Relaxed structures from a DFT study of interstitial Cu at the As core of the 90° Shockley partial in AlAs (F-43m)

They can include metastable forms and reference structures, such as a clean host or a free molecule. Learned potentials proposed many of the starting structures, and made any amorphous part.

The defect in the dipole's cell (Al288As288Cu, charge -3), relaxed in r2SCAN:
577
Lattice="19.6482 -19.728 0.0167 22.0094 19.728 -0.0284 0 0 16.0645" pbc="T T T"
As 20.42 -16.855 0.026
Al 22.717 -16.019 0.023
As 15.666 -13.566 0.01
As 22.621 -13.557 0.014
Al 17.989 -12.745 0.012
As 17.974 -10.279 0.009
As 24.894 -10.241 0.003
Al 20.298 -9.454 0.008
As 20.348 -6.993 0.01
As 27.233 -6.988 0.003
Al 15.718 -6.163 0.003
Al 22.671 -6.155 0.007
Al 29.545 -6.194 0.011
Al 8.617 -6.125 0.011
As 29.598 -3.752 0.013
As 8.53 -3.667 0.017
As 15.853 -3.704 0
As 22.803 -3.698 0.011
Al 3.847 -2.861 0.007
Al 18.215 -2.883 0.008
Al 25.133 -2.852 -0.002
As 18.57 -0.439 0.001
As 25.447 -0.406 -0.003
Al 1.172 0.423 0.032
Al 7.941 0.411 0.039
Al 20.892 0.411 -0.001
As 21.173 2.865 -0.002
As 35.449 2.855 0.007
Al 23.505 3.703 -0.007
Al 37.774 3.696 -0.008
Al 16.673 3.751 -0.002
As 16.745 6.192 -0.007
As 23.622 6.166 -0.007
Al 19.043 6.993 -0.006
Al 25.951 6.993 -0.011
As 19.07 9.441 -0.011
As 25.994 9.459 -0.013
Al 14.463 10.213 -0.015
Al 21.374 10.264 -0.018
Al 28.322 10.286 -0.017
As 14.452 12.646 -0.012
As 28.305 12.752 -0.019
Al 23.649 13.562 -0.02
Al 31.917 -3.048 0.068
As 3.497 -0.412 0.08
Al 13.964 0.615 0.258
As 32.415 -0.642 0.355
Al 11.645 0.612 1.369
As 34.648 -0.622 1.621
As 12.263 -3.585 1.861
Al 35.181 -3.027 1.945
As 10.953 2.938 1.923
As 20.108 15.951 1.94
As 16.935 -16.889 2.028
Al 19.249 -16.038 2.038
As 19.147 -13.578 2.023
As 26.058 -13.511 1.994
Al 14.444 -12.803 2.023
Al 21.461 -12.743 2.021
As 14.465 -10.309 2.015
As 21.445 -10.283 2.016
As 28.334 -10.254 1.998
Al 16.799 -9.472 2.02
Al 30.647 -9.485 2.009
Al 9.821 -9.409 2.02
Al 23.755 -9.437 2.016
As 30.644 -7.053 2.018
As 16.855 -6.998 2.024
As 23.801 -6.982 2.015
As 9.844 -6.912 2.016
Al 32.962 -6.338 2.034
Al 19.195 -6.174 2.02
Al 12.195 -6.072 1.952
Al 26.115 -6.149 2.01
As 5.052 -3.667 2.027
As 19.333 -3.711 2.028
As 26.226 -3.695 2.013
Al 21.677 -2.868 2.018
Al 28.545 -2.875 2.021
Al 14.704 -2.828 1.99
As 21.98 -0.415 2.024
As 28.773 -0.418 1.987
Al 17.534 0.396 2.037
Al 24.327 0.428 2.001
Al 39.389 0.399 1.963
As 31.669 2.822 2.013
As 4.221 2.875 2.008
As 17.752 2.857 2.005
As 24.648 2.881 2.001
Al 34.092 3.592 1.984
Al 20.055 3.694 2.011
Al 27.012 3.692 1.981
Al 6.48 3.768 1.968
Al 13.221 3.799 1.97
As 34.106 6.09 1.979
As 13.285 6.235 1.998
As 20.169 6.154 2.003
As 27.112 6.166 1.993
Al 8.706 7.034 1.96
Al 15.598 6.981 2
Al 22.481 6.989 2.002
Al 29.459 6.971 1.982
As 15.614 9.421 1.996
As 22.524 9.45 1.996
As 29.503 9.459 1.987
Al 17.911 10.24 1.996
Al 24.839 10.289 1.996
As 17.889 12.69 1.986
As 24.822 12.753 1.993
Al 20.188 13.51 1.976
Al 27.141 13.596 1.994
Al 22.369 16.84 1.972
As 22.063 19.295 1.98
As 32.957 -3.931 2.072
Al 7.373 -2.788 2.061
As 15.259 -0.43 2.066
Al 4.669 0.431 2.071
Al 31.074 0.405 2.09
As 7.048 -0.337 2.184
As 11.789 -0.391 3.679
Al 11.207 -2.765 3.93
Al 34.405 0.353 3.944
As 20.429 -16.864 4.035
Al 22.728 -16.022 4.034
As 15.596 -13.704 4.023
As 22.623 -13.562 4.025
Al 17.93 -12.814 4.027
Al 24.922 -12.719 4.017
As 10.977 -10.286 4.026
As 17.949 -10.334 4.022
As 24.898 -10.262 4.018
Al 20.275 -9.483 4.022
Al 13.304 -9.427 4.013
Al 27.204 -9.434 4.01
As 20.34 -7.017 4.022
As 27.231 -6.984 4.018
As 13.336 -6.93 3.993
Al 22.661 -6.163 4.021
Al 29.544 -6.186 4.024
Al 15.695 -6.141 4.029
Al 8.69 -6.011 4.028
As 36.37 -3.777 3.987
As 15.8 -3.672 4.041
As 22.799 -3.705 4.023
As 29.609 -3.734 4.032
As 8.725 -3.494 4.038
Al 3.812 -2.871 4.026
Al 18.184 -2.868 4.032
Al 25.125 -2.859 4.022
Al 31.915 -2.942 4.045
As 38.425 -0.519 3.96
As 3.464 -0.419 4.027
As 25.41 -0.406 4.022
Al 1.134 0.408 4.024
Al 14.085 0.387 4.041
Al 27.744 0.432 4.026
As 35.208 2.722 3.993
As 14.309 2.862 3.964
As 21.183 2.866 4.019
As 28.13 2.881 4.017
As 7.555 3.021 4.001
Al 37.647 3.508 4.001
Al 16.611 3.675 4.004
Al 23.513 3.707 4.013
Al 30.514 3.67 4.034
Al 9.855 3.796 3.953
As 16.716 6.132 4.005
As 30.598 6.148 4.011
As 9.849 6.241 3.959
As 23.634 6.173 4.009
Al 32.951 6.943 4.004
Al 12.149 7.027 4.002
Al 19.02 6.962 4.009
Al 25.964 7.005 4.004
As 19.057 9.418 4.003
As 12.15 9.461 4.005
As 26.017 9.478 4.001
Al 14.473 10.202 4.012
Al 21.361 10.254 4.005
Al 28.349 10.324 3.995
As 14.464 12.629 4.022
As 21.334 12.71 3.999
As 28.366 12.811 3.995
Al 16.74 13.477 4
Al 23.634 13.554 3.999
As 23.524 16.01 3.995
Al 19.042 16.794 3.973
As 32.081 -0.478 4.074
As 18.545 -0.423 4.093
Al 20.88 0.412 4.051
Al 8.059 0.625 4.274
Cu 36.315 -1.247 4.49
Al 10.373 0.612 5.387
As 10.97 2.948 5.939
As 16.915 -16.912 6.033
Al 19.231 -16.054 6.031
As 19.138 -13.589 6.032
As 26.053 -13.514 6.038
Al 14.436 -12.814 6.023
Al 21.454 -12.751 6.03
As 14.462 -10.318 6.012
As 21.439 -10.288 6.03
As 28.333 -10.261 6.014
Al 16.796 -9.483 6.025
Al 30.643 -9.48 6.026
Al 9.821 -9.41 6.032
Al 23.749 -9.439 6.022
As 16.86 -7.012 6.021
As 23.795 -6.983 6.028
As 30.638 -7.049 6.03
As 9.842 -6.914 6.033
Al 32.947 -6.301 6.032
Al 19.197 -6.182 6.028
Al 26.11 -6.151 6.026
Al 12.192 -6.073 6.02
As 32.933 -3.888 6.037
As 5.027 -3.701 6.022
As 19.338 -3.722 6.027
As 26.22 -3.696 6.032
As 12.253 -3.583 6.023
Al 21.68 -2.876 6.032
Al 28.536 -2.867 6.043
Al 7.336 -2.807 6.029
As 22.006 -0.427 6.041
Al 24.325 0.432 6.037
Al 39.349 0.363 6.02
As 4.209 2.878 6.03
As 17.727 2.854 6.021
As 24.64 2.885 6.03
Al 34.071 3.558 6.03
Al 13.257 3.734 5.981
Al 20.044 3.682 6.023
Al 26.991 3.712 6.033
Al 6.478 3.765 6.033
As 20.163 6.145 6.019
As 34.103 6.068 6.019
As 13.281 6.185 5.998
As 27.105 6.181 6.021
Al 8.706 7.024 5.977
Al 15.591 6.959 6.013
Al 22.478 6.979 6.018
Al 29.447 6.999 6.02
As 15.616 9.398 6.015
As 22.52 9.44 6.013
As 29.496 9.479 6.011
Al 17.91 10.234 6.009
Al 24.836 10.274 6.011
As 17.892 12.684 6.01
As 24.812 12.736 6.005
Al 20.185 13.519 6.017
Al 27.129 13.572 6.001
As 20.096 15.963 6.026
Al 22.363 16.844 6.014
As 22.069 19.301 6.031
Al 35.177 -3.032 6.066
Al 14.665 -2.804 6.068
As 6.767 -0.407 6.101
As 28.802 -0.415 6.051
Al 31.161 0.35 6.141
Al 4.495 0.417 6.068
Al 17.362 0.407 6.088
As 31.654 2.808 6.052
As 34.79 -0.635 6.173
As 14.976 -0.355 6.194
As 10.23 -0.404 7.68
Al 10.846 -2.787 7.936
As 20.417 -16.861 8.043
Al 22.713 -16.022 8.046
As 15.646 -13.594 8.036
As 22.618 -13.56 8.039
Al 17.971 -12.761 8.04
Al 24.907 -12.691 8.031
As 10.976 -10.281 8.044
As 17.965 -10.292 8.038
As 24.89 -10.244 8.032
Al 13.313 -9.456 8.024
Al 20.29 -9.461 8.039
Al 27.2 -9.437 8.022
As 13.367 -6.975 8.004
As 20.342 -6.999 8.041
As 27.225 -6.991 8.032
Al 15.717 -6.166 8.031
Al 22.665 -6.159 8.04
Al 29.536 -6.2 8.038
Al 8.616 -6.126 8.044
As 29.598 -3.762 8.037
As 8.529 -3.667 8.049
As 15.854 -3.706 8.031
As 22.796 -3.701 8.046
Al 31.895 -2.951 8.049
Al 3.842 -2.863 8.045
Al 18.216 -2.884 8.041
Al 25.124 -2.858 8.045
As 38.258 -0.459 8.045
As 18.574 -0.44 8.038
Al 20.898 0.41 8.043
As 35.405 2.795 8.003
As 7.619 2.885 8.013
As 21.176 2.864 8.037
As 28.133 2.879 8.047
As 14.389 3.014 8.016
Al 23.507 3.701 8.045
Al 37.732 3.66 8.009
Al 9.872 3.78 7.954
Al 16.676 3.75 8.031
As 9.843 6.223 7.981
As 16.746 6.19 8.029
As 23.624 6.164 8.032
As 30.597 6.155 8.034
Al 32.952 6.947 8.028
Al 12.149 7.001 8.006
Al 19.043 6.994 8.026
Al 25.954 6.989 8.038
As 12.145 9.439 8.011
As 19.069 9.444 8.022
As 25.995 9.455 8.026
Al 14.462 10.2 8.018
Al 21.373 10.265 8.024
Al 28.322 10.283 8.028
As 14.453 12.627 8.015
As 21.347 12.717 8.025
As 28.305 12.749 8.018
Al 16.735 13.467 8.026
Al 23.647 13.56 8.017
As 23.551 16.016 8.017
Al 18.911 16.815 8.014
As 36.327 -3.832 8.052
As 32.256 -0.558 8.078
As 3.489 -0.415 8.118
As 25.401 -0.405 8.056
Al 35.899 0.35 8.063
Al 1.159 0.416 8.073
Al 7.941 0.409 8.069
Al 27.735 0.427 8.064
Al 30.517 3.677 8.055
Al 13.965 0.615 8.289
Al 11.644 0.612 9.399
As 12.264 -3.585 9.891
As 16.953 -16.863 10.041
As 19.159 -13.566 10.047
As 26.057 -13.511 10.023
Al 14.452 -12.787 10.047
Al 21.47 -12.737 10.047
As 14.468 -10.296 10.041
As 21.45 -10.277 10.045
As 28.334 -10.255 10.026
Al 16.804 -9.463 10.048
Al 30.648 -9.483 10.036
Al 23.758 -9.434 10.046
As 30.647 -7.053 10.041
As 23.802 -6.98 10.047
As 9.845 -6.911 10.049
Al 32.96 -6.307 10.038
Al 12.196 -6.073 9.981
Al 26.117 -6.15 10.043
As 32.951 -3.903 10.034
As 26.23 -3.697 10.049
Al 35.181 -2.973 10.048
Al 28.553 -2.879 10.048
Al 14.705 -2.828 10.02
Al 31.169 0.37 10
Al 39.372 0.412 10.024
As 31.721 2.805 10.031
As 4.219 2.876 10.034
As 10.953 2.938 9.956
As 17.751 2.857 10.039
Al 34.159 3.541 10.02
Al 20.053 3.694 10.047
Al 6.479 3.768 9.997
Al 13.22 3.799 10.002
As 34.13 6.061 10.022
As 13.283 6.235 10.031
As 20.168 6.154 10.036
As 27.114 6.164 10.05
Al 8.706 7.034 9.989
Al 15.596 6.984 10.035
Al 22.48 6.988 10.04
As 15.612 9.423 10.034
As 22.525 9.449 10.034
As 29.504 9.459 10.038
Al 17.912 10.238 10.034
Al 24.839 10.289 10.033
As 17.889 12.682 10.037
As 24.824 12.753 10.028
Al 20.172 13.537 10.024
Al 27.142 13.597 10.029
As 20.077 15.99 10.018
Al 22.353 16.844 10.017
As 22.046 19.299 10.028
Al 19.261 -16.027 10.05
Al 9.823 -9.408 10.056
As 16.858 -6.991 10.054
Al 19.198 -6.169 10.052
As 5.055 -3.667 10.06
As 19.336 -3.707 10.062
Al 21.682 -2.866 10.059
Al 7.375 -2.786 10.092
As 34.83 -0.563 10.063
As 15.258 -0.43 10.098
As 21.986 -0.414 10.074
As 28.822 -0.427 10.065
Al 4.673 0.433 10.099
Al 17.533 0.396 10.071
Al 24.337 0.425 10.086
As 24.651 2.88 10.057
Al 27.017 3.688 10.079
Al 29.462 6.97 10.062
As 7.051 -0.336 10.216
As 11.789 -0.391 11.71
As 32.21 -0.622 11.906
Al 24.924 -12.72 12.048
As 24.898 -10.265 12.05
Al 13.309 -9.418 12.041
Al 27.203 -9.444 12.04
As 27.224 -7 12.049
As 13.339 -6.923 12.024
Al 29.534 -6.209 12.049
Al 31.878 -3.015 12.03
Al 11.209 -2.765 11.961
As 38.301 -0.431 12.03
Al 1.148 0.423 12.048
Al 35.95 0.377 11.977
As 35.454 2.827 12.019
As 14.307 2.862 11.997
As 7.552 3.024 12.033
Al 16.608 3.677 12.037
Al 37.77 3.684 12.02
Al 9.853 3.799 11.985
As 16.713 6.134 12.039
As 9.848 6.244 11.991
As 23.632 6.173 12.045
Al 32.973 6.941 12.03
Al 12.148 7.033 12.034
Al 19.018 6.96 12.042
Al 25.96 7.01 12.046
As 19.058 9.414 12.038
As 12.148 9.467 12.036
As 26.018 9.483 12.037
Al 14.465 10.226 12.042
Al 21.358 10.26 12.037
Al 28.349 10.329 12.036
As 14.454 12.656 12.043
As 21.333 12.717 12.03
As 28.368 12.815 12.03
Al 16.735 13.503 12.04
Al 23.634 13.558 12.031
As 23.528 16.015 12.025
Al 18.918 16.839 12.018
As 20.432 -16.851 12.06
Al 22.732 -16.017 12.062
As 15.67 -13.575 12.052
As 22.626 -13.558 12.055
Al 17.991 -12.747 12.055
As 10.984 -10.285 12.055
As 17.979 -10.282 12.053
Al 20.301 -9.454 12.054
As 20.355 -6.994 12.055
Al 22.676 -6.151 12.055
Al 15.698 -6.135 12.06
Al 8.692 -6.009 12.059
As 29.575 -3.777 12.063
As 36.319 -3.783 12.057
As 15.801 -3.667 12.073
As 22.817 -3.695 12.059
As 8.729 -3.492 12.069
Al 3.816 -2.867 12.056
Al 18.185 -2.866 12.065
Al 25.148 -2.85 12.068
As 3.473 -0.414 12.056
As 18.541 -0.421 12.128
As 25.487 -0.406 12.076
Al 14.083 0.387 12.073
Al 20.875 0.414 12.091
As 28.196 2.84 12.077
As 21.179 2.868 12.055
Al 30.61 3.582 12.08
Al 23.509 3.708 12.058
As 30.634 6.091 12.064
Al 27.882 0.364 12.177
Al 8.062 0.63 12.304
Al 10.374 0.615 13.419
As 14.483 -10.27 14.048
As 28.34 -10.253 14.048
Al 35.174 -2.909 14.037
As 34.962 -0.448 13.994
Al 39.388 0.419 14.038
As 10.969 2.952 13.972
Al 34.247 3.645 14.039
Al 13.256 3.738 14.014
As 34.173 6.13 14.038
As 13.279 6.19 14.03
As 27.112 6.175 14.048
Al 8.709 7.03 14.011
Al 15.588 6.969 14.044
Al 22.473 6.981 14.047
Al 29.46 6.981 14.041
As 15.612 9.412 14.044
As 22.52 9.441 14.04
As 29.503 9.467 14.04
Al 17.912 10.232 14.042
Al 24.834 10.28 14.041
As 17.895 12.677 14.035
As 24.814 12.74 14.034
Al 20.177 13.541 14.036
Al 27.13 13.578 14.031
As 20.084 15.999 14.022
Al 22.363 16.853 14.035
As 22.083 19.314 14.047
As 16.953 -16.858 14.07
Al 19.266 -16.028 14.072
As 19.161 -13.564 14.067
As 26.056 -13.509 14.072
Al 14.488 -12.749 14.057
Al 21.473 -12.738 14.066
As 21.451 -10.276 14.063
Al 16.818 -9.455 14.06
Al 30.65 -9.464 14.06
Al 9.823 -9.407 14.058
Al 23.759 -9.433 14.055
As 16.87 -6.99 14.056
As 23.805 -6.978 14.062
As 30.654 -7.03 14.064
As 9.844 -6.912 14.064
Al 32.963 -6.263 14.064
Al 19.208 -6.169 14.061
Al 12.193 -6.072 14.053
Al 26.121 -6.149 14.059
As 32.944 -3.835 14.07
As 5.033 -3.696 14.051
As 19.345 -3.712 14.06
As 26.246 -3.702 14.069
As 12.253 -3.582 14.056
Al 21.688 -2.87 14.063
Al 7.341 -2.804 14.06
Al 14.664 -2.804 14.101
Al 28.554 -2.812 14.068
As 29.145 -0.457 14.09
As 6.773 -0.404 14.132
As 22.017 -0.423 14.07
Al 32.573 0.337 14.105
Al 4.503 0.424 14.097
Al 17.354 0.407 14.12
Al 24.346 0.424 14.06
As 31.911 2.764 14.076
As 4.207 2.884 14.064
As 17.722 2.854 14.053
As 24.657 2.882 14.057
Al 20.037 3.683 14.055
Al 27.019 3.703 14.051
Al 6.477 3.77 14.067
As 20.16 6.145 14.051
As 14.97 -0.355 14.226
As 10.23 -0.403 15.713
Al 27.823 0.374 15.949
As 13.368 -6.97 16.041
As 36.326 -3.806 16.015
Al 10.846 -2.786 15.969
As 38.302 -0.452 16.042
Al 36.003 0.431 15.962
As 28.173 2.847 16.039
As 7.619 2.888 16.046
As 14.388 3.015 16.048
Al 30.574 3.608 16.025
Al 9.872 3.783 15.987
As 30.621 6.108 16.033
As 9.844 6.227 16.016
Al 12.15 7.006 16.039
Al 32.958 6.959 16.033
As 12.147 9.447 16.046
As 21.351 12.715 16.034
Al 16.738 13.481 16.034
As 23.557 16.018 16.034
Al 18.923 16.814 16.028
Al 24.91 -12.688 16.067
As 10.977 -10.273 16.07
Al 13.316 -9.45 16.062
Al 27.206 -9.433 16.056
